First-principles data

β-Al$_{1.25}$In$_{0.5}$Ga$_{0.25}$O$_3$/β-AlGa$_{0.5}$In$_{0.5}$O$_3$ heterostructure, strained to β-Ga$_2$O$_3$ (−201) by a dielectric-dependent hybrid+SOC => band offset CBM(β-AlGa0.5In0.5O3) − CBM(β-Al1.25In0.5Ga0.25O3) -0.335 eV, calculated bandgap of β-Al$_{1.25}$In$_{0.5}$Ga$_{0.25}$O$_3$ 5.586 eV, calculated bandgap of β-AlGa0.5In0.5O3 5.128 eV
In$_{0.1875}$Al$_{0.75}$Ga$_{0.0625}$P/GaAs heterostructure, strained to GaAs (001) by HSE06+SOC => band offset CBM(GaAs) − CBM(In$_{0.1875}$Al$_{0.75}$Ga$_{0.0625}$P) 0.125 eV, band offset VBM(In$_{0.1875}$Al$_{0.75}$Ga$_{0.0625}$P) − VBM(GaAs) -0.820 eV, calculated bandgap of In$_{0.1875}$Al$_{0.75}$Ga$_{0.0625}$P 1.999 eV, calculated bandgap of GaAs 1.304 eV